DFT results

formula; space group; method; result
Ba3Sb2O; Pbam; r2SCAN+rVV10; "first-neighbor distance r(Ba–O) 2.52 angstrom; nearest-neighbour spacing d(Sb–Sb) 2.84 angstrom"
rhombohedral Cr1 Fe6 Mn1; R3̄m; r2SCAN meta-GGA; "first-neighbor distance r(Cr–Fe) 2.47 angstrom; nearest-neighbour spacing d(Fe–Fe) 2.49 angstrom; first-neighbor distance r(Mn–Fe) 2.50 angstrom"
cubic Ir1 Sc1 Te1; F4̄3m; r2SCAN meta-GGA; "first-neighbor distance r(Ir–Te) 2.73 angstrom; first-neighbor distance r(Sc–Ir) 2.73 angstrom"
orthorhombic Ca6 Cu2 Ga1; Immm; r2SCAN meta-GGA; "nearest-neighbour spacing d(Cu–Cu) 2.42 angstrom; first-neighbor distance r(Ca–Cu) 2.98 angstrom; first-neighbor distance r(Ca–Ga) 3.19 angstrom"
tetragonal Sb3 Zn1 Zr2; P4̄m2; r2SCAN meta-GGA; "first-neighbor distance r(Zn–Sb) 2.80 angstrom; first-neighbor distance r(Zr–Sb) 2.95 angstrom"
Mg5CrS6; C2/m; r2SCAN meta-GGA; "first-neighbor distance r(Cr–S) 2.48 angstrom; first-neighbor distance r(Mg–S) 2.56 angstrom"
orthorhombic In1 Ir1 Pd1 Zn1; Pmmm; r2SCAN meta-GGA; "first-neighbor distance r(Ir–Zn) 2.73 angstrom; first-neighbor distance r(Pd–In) 2.73 angstrom"
Sc4AuSnO; Cmcm; r2SCAN meta-GGA; "first-neighbor distance r(Sc–O) 2.15 angstrom; first-neighbor distance r(Sc–Au) 2.74 angstrom; first-neighbor distance r(Sc–Sn) 2.91 angstrom"